## [Hg(C$_2$H$_4$NO$_2$)$_2$(H$_2$O)$_2$] in aqueous solution, distorted octahedral, singlet, ligand bound by 2 amine N and 2 carboxyl O; ligand, in any protonation state: glycinate
B3LYP-D4/C-PCM with no outer waters results
Hg–N(amine) bond length: 2.173 angstrom
Hg–O(carboxyl) bond length: 2.565 angstrom
d(Hg–OH2): 2.795 angstrom